Calculated properties

According to B3LYP, LiMg2BTe4 (space group I-42m) has a volume per atom of 29.8 Å³ per atom.